crystal, space group, system, functional, remark, result
YSi (yttrium monosilicide), Cmcm, "off-stoichiometric, +0.2 at.% Si", r2SCAN + transition-state theory with r2SCAN vibrations, this method missed its lab check on diffusion in compounds; a lower path may exist, "Ea(Df.u., ∥ a, 300 °C) for net transport of whole formula units, non-tracer 2.92 eV; lg(D∥a/(cm²/s)) for net, non-tracer transport of complete formula units, T = 100 °C -42.1; lg(D∥a/(cm²/s)) for net, non-tracer transport of complete formula units, T = 300 °C -28.4; lg(D∥a/(cm²/s)) for net, non-tracer transport of complete formula units, T = 400 °C -24.6; a-axis Arrhenius prefactor of the formula-unit diffusivity for net mass transport, non-tracer 0.002 cm²/s; activation volume for net-transport (non-tracer) diffusion of whole formula units along the a axis 0.84 atomic volumes"
HfSi₂ (hafnium disilicide), Cmcm, "off-stoichiometric, +0.2 at.% Si", RPBE + transition-state theory with r2SCAN vibrations, the same calculation in r2SCAN missed its lab check on diffusion in compounds; a lower path may exist, "Arrhenius activation energy of the c-axis mass-transport diffusion coefficient of complete formula units (not a tracer coefficient) at 300 °C 3.18 eV; base-10 logarithm of the formula-unit diffusion coefficient for net, non-tracer transport parallel to c, in cm²/s, at 100 °C -44.3; base-10 logarithm of the formula-unit diffusion coefficient for net, non-tracer transport parallel to c, in cm²/s, at 300 °C -29.3; base-10 logarithm of the formula-unit diffusion coefficient for net, non-tracer transport parallel to c, in cm²/s, at 400 °C -25.1"
TaSi₂ (tantalum disilicide), P6₂22, ideal stoichiometry, PBEsol + transition-state theory with r2SCAN vibrations, the same calculation in r2SCAN missed its lab check on diffusion in compounds; a lower path may exist, "Ea(Df.u., ⊥ c, 300 °C) for net transport of whole formula units, non-tracer 6.21 eV; lg(D⊥c/(cm²/s)) for net, non-tracer transport of complete formula units, T = 100 °C -83.7; lg(D⊥c/(cm²/s)) for net, non-tracer transport of complete formula units, T = 300 °C -54.4; lg(D⊥c/(cm²/s)) for net, non-tracer transport of complete formula units, T = 400 °C -46.3"
Al₂La, Fd3̄m, "off-stoichiometric, +0.2 at.% La", r2SCAN + transition-state theory with r2SCAN vibrations, this method missed its lab check on diffusion in compounds; a lower path may exist, "Ea(Df.u., 300 °C) for net transport of whole formula units, non-tracer 1.72 eV; log10 D of whole formula units (D in cm²/s, net transport, not tracer) at 100 °C -27.8; log10 D of whole formula units (D in cm²/s, net transport, not tracer) at 300 °C -19.7; log10 D of whole formula units (D in cm²/s, net transport, not tracer) at 400 °C -17.4; Arrhenius prefactor of the formula-unit diffusivity for net mass transport, non-tracer 3e-05 cm²/s; Va of Df.u. (net-transport diffusivity of whole formula units, not tracer) 0.58 atomic volumes"
AuAl₂ (purple plague), Fm3̄m, ideal stoichiometry, RPBE + transition-state theory with r2SCAN vibrations, the same calculation in r2SCAN missed its lab check on diffusion in compounds; a lower path may exist, "Ea(Df.u., 300 °C) for net transport of whole formula units, non-tracer 2.43 eV; log10 D of whole formula units (D in cm²/s, net transport, not tracer) at 100 °C -33.7; log10 D of whole formula units (D in cm²/s, net transport, not tracer) at 300 °C -22.3; log10 D of whole formula units (D in cm²/s, net transport, not tracer) at 400 °C -19.1"
RuAl (ruthenium aluminide), Pm3̄m, ideal stoichiometry, PBEsol + transition-state theory with r2SCAN vibrations, the same calculation in r2SCAN missed its lab check on diffusion in compounds; uses lower magnetic states in which it wasn't relaxed; a lower path may exist, "Ea(Df.u., 300 °C) for net transport of whole formula units, non-tracer 5.02 eV; log10 D of whole formula units (D in cm²/s, net transport, not tracer) at 100 °C -67.8; log10 D of whole formula units (D in cm²/s, net transport, not tracer) at 300 °C -44.2; log10 D of whole formula units (D in cm²/s, net transport, not tracer) at 400 °C -37.6"
Al₂Sc, Fd3̄m, "off-stoichiometric, +0.2 at.% Al", RPBE + transition-state theory with r2SCAN vibrations, the same calculation in r2SCAN missed its lab check on diffusion in compounds; a lower path may exist, "Ea(Df.u., 300 °C) for net transport of whole formula units, non-tracer 2.33 eV; log10 D of whole formula units (D in cm²/s, net transport, not tracer) at 100 °C -31.3; log10 D of whole formula units (D in cm²/s, net transport, not tracer) at 300 °C -20.3; log10 D of whole formula units (D in cm²/s, net transport, not tracer) at 400 °C -17.3"
Mo₅Si₃ (pentamolybdenum trisilicide), I4/mcm, "off-stoichiometric, +0.2 at.% Mo", r2SCAN + transition-state theory with r2SCAN vibrations, this method missed its lab check on diffusion in compounds; a lower path may exist, "Ea(Df.u., ⊥ c, 300 °C) for net transport of whole formula units, non-tracer 5.35 eV; lg(D⊥c/(cm²/s)) for net, non-tracer transport of complete formula units, T = 100 °C -72.2; lg(D⊥c/(cm²/s)) for net, non-tracer transport of complete formula units, T = 300 °C -47.0; lg(D⊥c/(cm²/s)) for net, non-tracer transport of complete formula units, T = 400 °C -40.0; basal-plane Arrhenius prefactor of the formula-unit diffusivity for net mass transport, non-tracer 1 cm²/s; ΔV* of the net-transport diffusivity of whole formula units (not tracer), in the basal plane 1.24 atomic volumes"
ZrAl, Cmcm, ideal stoichiometry, r2SCAN + transition-state theory with r2SCAN vibrations, this method missed its lab check on diffusion in compounds; a lower path may exist, "Arrhenius activation energy of the c-axis mass-transport diffusion coefficient of complete formula units (not a tracer coefficient) at 300 °C 4.16 eV; base-10 logarithm of the formula-unit diffusion coefficient for net, non-tracer transport parallel to c, in cm²/s, at 100 °C -57.2; base-10 logarithm of the formula-unit diffusion coefficient for net, non-tracer transport parallel to c, in cm²/s, at 300 °C -37.6; base-10 logarithm of the formula-unit diffusion coefficient for net, non-tracer transport parallel to c, in cm²/s, at 400 °C -32.2; c-axis Arrhenius prefactor of the net-transport diffusivity of formula units, non-tracer 0.09 cm²/s; c-axis activation volume for net diffusive transport of whole formula units (not tracer diffusion) 0.56 atomic volumes"
Ti5Si3, P63/mcm, 0.2 at.% excess Si, r2SCAN + transition-state theory with r2SCAN vibrations, this method missed its lab check on diffusion in compounds; a lower path may exist, "Ea(Df.u., ⊥ c, 300 °C) for net transport of whole formula units, non-tracer 4.88 eV; lg(D⊥c/(cm²/s)) for net, non-tracer transport of complete formula units, T = 100 °C -66.9; lg(D⊥c/(cm²/s)) for net, non-tracer transport of complete formula units, T = 300 °C -43.8; lg(D⊥c/(cm²/s)) for net, non-tracer transport of complete formula units, T = 400 °C -37.5; basal-plane Arrhenius prefactor of the formula-unit diffusivity for net mass transport, non-tracer 0.1 cm²/s; ΔV* of the net-transport diffusivity of whole formula units (not tracer), in the basal plane 1.29 atomic volumes"
HfAl, Cmcm, "off-stoichiometric, +0.2 at.% Al", r2SCAN + transition-state theory with r2SCAN vibrations, this method missed its lab check on diffusion in compounds; a lower path may exist, "Ea(Df.u., ∥ a, 300 °C) for net transport of whole formula units, non-tracer 4.03 eV; lg(D∥a/(cm²/s)) for net, non-tracer transport of complete formula units, T = 100 °C -57.1; lg(D∥a/(cm²/s)) for net, non-tracer transport of complete formula units, T = 300 °C -38.3; lg(D∥a/(cm²/s)) for net, non-tracer transport of complete formula units, T = 400 °C -33.0; a-axis Arrhenius prefactor of the formula-unit diffusivity for net mass transport, non-tracer 0.001 cm²/s; activation volume for net-transport (non-tracer) diffusion of whole formula units along the a axis 1.03 atomic volumes"
Zr₄Al₃, P6/mmm, ideal stoichiometry, r2SCAN + transition-state theory with r2SCAN vibrations, this method missed its lab check on diffusion in compounds; leaves out a mechanism that could be faster; a lower path may exist, "Arrhenius activation energy of the c-axis mass-transport diffusion coefficient of complete formula units (not a tracer coefficient) at 300 °C 5.43 eV; base-10 logarithm of the formula-unit diffusion coefficient for net, non-tracer transport parallel to c, in cm²/s, at 100 °C -71.1; base-10 logarithm of the formula-unit diffusion coefficient for net, non-tracer transport parallel to c, in cm²/s, at 300 °C -45.5; base-10 logarithm of the formula-unit diffusion coefficient for net, non-tracer transport parallel to c, in cm²/s, at 400 °C -38.4; c-axis Arrhenius prefactor of the net-transport diffusivity of formula units, non-tracer 200 cm²/s; c-axis activation volume for net diffusive transport of whole formula units (not tracer diffusion) 0.46 atomic volumes"
Mo₃Si (trimolybdenum silicide), Pm3̄n, ideal stoichiometry, RPBE + transition-state theory with r2SCAN vibrations, the same calculation in r2SCAN missed its lab check on diffusion in compounds; a lower path may exist, "Ea(Df.u., 300 °C) for net transport of whole formula units, non-tracer 4.88 eV; log10 D of whole formula units (D in cm²/s, net transport, not tracer) at 100 °C -64.7; log10 D of whole formula units (D in cm²/s, net transport, not tracer) at 300 °C -41.7; log10 D of whole formula units (D in cm²/s, net transport, not tracer) at 400 °C -35.3"
HfSi (hafnium monosilicide), Pnma, ideal stoichiometry, RPBE + transition-state theory with r2SCAN vibrations, the same calculation in r2SCAN missed its lab check on diffusion in compounds; a lower path may exist, "Ea of the formula-unit net-transport diffusivity (not tracer) at 300 °C, ∥ b 5.14 eV; lg(D∥b/(cm²/s)) for net, non-tracer transport of complete formula units, T = 100 °C -69.3; lg(D∥b/(cm²/s)) for net, non-tracer transport of complete formula units, T = 300 °C -45.1; lg(D∥b/(cm²/s)) for net, non-tracer transport of complete formula units, T = 400 °C -38.4"
Al₅Mo, R3̄c, "off-stoichiometric, +0.2 at.% Al", RPBE + transition-state theory with r2SCAN vibrations, the same calculation in r2SCAN missed its lab check on diffusion in compounds; a lower path may exist, "Ea(Df.u., ⊥ c, 300 °C) for net transport of whole formula units, non-tracer 3.82 eV; lg(D⊥c/(cm²/s)) for net, non-tracer transport of complete formula units, T = 100 °C -53.6; lg(D⊥c/(cm²/s)) for net, non-tracer transport of complete formula units, T = 300 °C -35.6; lg(D⊥c/(cm²/s)) for net, non-tracer transport of complete formula units, T = 400 °C -30.6"
Al₃Ni, Pnma, ideal stoichiometry, PBEsol + transition-state theory with r2SCAN vibrations, the same calculation in r2SCAN missed its lab check on diffusion in compounds; leaves out a mechanism that could be faster; a lower path may exist, "Ea of the formula-unit net-transport diffusivity (not tracer) at 300 °C, ∥ b 2.12 eV; lg(D∥b/(cm²/s)) for net, non-tracer transport of complete formula units, T = 100 °C -29.8; lg(D∥b/(cm²/s)) for net, non-tracer transport of complete formula units, T = 300 °C -19.8; lg(D∥b/(cm²/s)) for net, non-tracer transport of complete formula units, T = 400 °C -17.0"
Ni₅Al₃, Cmmm, "0.2 at.% off stoichiometry on the Ni-rich side, lattice constants a < b", r2SCAN + transition-state theory with r2SCAN vibrations, this method missed its lab check on diffusion in compounds; a lower path may exist; a lower form of the defect may exist, "Ea(Df.u., ∥ a, 300 °C) for net transport of whole formula units, non-tracer 3.44 eV; lg(D∥a/(cm²/s)) for net, non-tracer transport of complete formula units, T = 100 °C -48.5; lg(D∥a/(cm²/s)) for net, non-tracer transport of complete formula units, T = 300 °C -32.4; lg(D∥a/(cm²/s)) for net, non-tracer transport of complete formula units, T = 400 °C -27.9; a-axis Arrhenius prefactor of the formula-unit diffusivity for net mass transport, non-tracer 0.008 cm²/s; activation volume for net-transport (non-tracer) diffusion of whole formula units along the a axis 0.82 atomic volumes"
Pt₂Si (diplatinum silicide), I4/mmm, "off-stoichiometric, +0.2 at.% Pt", r2SCAN + transition-state theory with r2SCAN vibrations, this method missed its lab check on diffusion in compounds; a lower path may exist, "Ea(Df.u., ⊥ c, 300 °C) for net transport of whole formula units, non-tracer 2.89 eV; lg(D⊥c/(cm²/s)) for net, non-tracer transport of complete formula units, T = 100 °C -41.0; lg(D⊥c/(cm²/s)) for net, non-tracer transport of complete formula units, T = 300 °C -27.0; lg(D⊥c/(cm²/s)) for net, non-tracer transport of complete formula units, T = 400 °C -23.2; basal-plane Arrhenius prefactor of the formula-unit diffusivity for net mass transport, non-tracer 0.03 cm²/s; ΔV* of the net-transport diffusivity of whole formula units (not tracer), in the basal plane 0.73 atomic volumes"
ScSi (scandium monosilicide), Cmcm, ideal stoichiometry, r2SCAN + transition-state theory with r2SCAN vibrations, this method missed its lab check on diffusion in compounds; a lower path may exist, "Ea(Df.u., ∥ a, 300 °C) for net transport of whole formula units, non-tracer 4.82 eV; lg(D∥a/(cm²/s)) for net, non-tracer transport of complete formula units, T = 100 °C -64.1; lg(D∥a/(cm²/s)) for net, non-tracer transport of complete formula units, T = 300 °C -41.4; lg(D∥a/(cm²/s)) for net, non-tracer transport of complete formula units, T = 400 °C -35.1; a-axis Arrhenius prefactor of the formula-unit diffusivity for net mass transport, non-tracer 10 cm²/s; activation volume for net-transport (non-tracer) diffusion of whole formula units along the a axis 0.33 atomic volumes"
Cu₃Al, Pmmn, "0.2 at.% off stoichiometry on the Al-rich side, lattice constants a < b", PBEsol + transition-state theory with r2SCAN vibrations, the same calculation in r2SCAN missed its lab check on diffusion in compounds; leaves out a mechanism that could be faster; a lower path may exist, "Ea(Df.u., ∥ a, 300 °C) for net transport of whole formula units, non-tracer 1.76 eV; lg(D∥a/(cm²/s)) for net, non-tracer transport of complete formula units, T = 100 °C -27.5; lg(D∥a/(cm²/s)) for net, non-tracer transport of complete formula units, T = 300 °C -19.2; lg(D∥a/(cm²/s)) for net, non-tracer transport of complete formula units, T = 400 °C -16.9"
AuAl, P2₁/m, "Au excess of 0.2 at.%, monoclinic cell setting with β = 92°", RPBE + transition-state theory with r2SCAN vibrations, the same calculation in r2SCAN missed its lab check on diffusion in compounds; a lower path may exist, Arrhenius activation energy at 300 °C of the net-transport (not tracer) diffusivity of whole formula units (across (001)) 0.87 eV; log10 of the net-transport (not tracer) diffusivity of whole formula units in cm²/s at 100 °C (across (001)) -17.3; log10 of the net-transport (not tracer) diffusivity of whole formula units in cm²/s at 300 °C (across (001)) -12.9; log10 of the net-transport (not tracer) diffusivity of whole formula units in cm²/s at 400 °C (across (001)) -11.8
Al8Mo3, C2/m, "0.2 at.% excess Al, cell with β = 101°", r2SCAN + transition-state theory with r2SCAN vibrations, this method missed its lab check on diffusion in compounds; a lower path may exist; uses lower magnetic states in which it wasn't relaxed, "Ea(Df.u., ∥ a, 300 °C) for net transport of whole formula units, non-tracer 4.85 eV; lg(D∥a/(cm²/s)) for net, non-tracer transport of complete formula units, T = 100 °C -67.0; lg(D∥a/(cm²/s)) for net, non-tracer transport of complete formula units, T = 300 °C -44.1; lg(D∥a/(cm²/s)) for net, non-tracer transport of complete formula units, T = 400 °C -37.8; a-axis Arrhenius prefactor of the formula-unit diffusivity for net mass transport, non-tracer 0.04 cm²/s; activation volume for net-transport (non-tracer) diffusion of whole formula units along the a axis 0.97 atomic volumes"
Ru₂Si, Pnma, "off-stoichiometric, +0.2 at.% Si", RPBE + transition-state theory with r2SCAN vibrations, the same calculation in r2SCAN missed its lab check on diffusion in compounds; a lower path may exist, "Arrhenius activation energy of the c-axis mass-transport diffusion coefficient of complete formula units (not a tracer coefficient) at 300 °C 2.69 eV; base-10 logarithm of the formula-unit diffusion coefficient for net, non-tracer transport parallel to c, in cm²/s, at 100 °C -38.8; base-10 logarithm of the formula-unit diffusion coefficient for net, non-tracer transport parallel to c, in cm²/s, at 300 °C -26.2; base-10 logarithm of the formula-unit diffusion coefficient for net, non-tracer transport parallel to c, in cm²/s, at 400 °C -22.6"
RhSi (rhodium silicide), Pnma, "off-stoichiometric, +0.2 at.% Rh", r2SCAN + transition-state theory with r2SCAN vibrations, this method missed its lab check on diffusion in compounds; a lower path may exist, "Ea(Df.u., ∥ a, 300 °C) for net transport of whole formula units, non-tracer 2.22 eV; lg(D∥a/(cm²/s)) for net, non-tracer transport of complete formula units, T = 100 °C -33.4; lg(D∥a/(cm²/s)) for net, non-tracer transport of complete formula units, T = 300 °C -23.0; lg(D∥a/(cm²/s)) for net, non-tracer transport of complete formula units, T = 400 °C -20.1; a-axis Arrhenius prefactor of the formula-unit diffusivity for net mass transport, non-tracer 0.0003 cm²/s; activation volume for net-transport (non-tracer) diffusion of whole formula units along the a axis 0.88 atomic volumes"